DFT results

[PBE+D3(BJ)] W4S5Se3 (No. 8): shortest W nearest-neighbour distance = 2.398 Å, d_max from W to its first coordination shell = 2.530 Å